Calculated properties

ordered In0.25Al0.75As (space group No. 215), iodine dopant on an arsenic site, atomically ordered alloy by r2SCAN with HSE06 band edges (remark: a charge may not be stable; such peaks were too low in GaN) -> PL band maximum ħω_max for radiative capture of a VBM hole in charge state +1 1.15 eV
luzonite Ga0.75Al0.25As, interstitial titanium atom, atomically ordered alloy by r2SCAN with HSE06 band edges (remark: a lower state may be missing; such peaks were too low in GaN) -> peak emission energy E_em for electron capture at charge +2 (if radiative) 1.07 eV
Si2CN4 (space group No. 41), calcium dopant on a silicon site by r2SCAN with HSE06 band edges + a polaron self-interaction correction (remark: such peaks were too low in GaN) -> peak emission energy E_em for electron capture at charge -1 (if radiative) 2.78 eV
ordered Mg0.25Zn0.75Se (space group No. 215), tantalum dopant on a zinc site, atomically ordered alloy by r2SCAN with HSE06 band edges (remark: such peaks were too low in GaN) -> peak emission energy E_em for electron capture at charge +2 (if radiative) 1.21 eV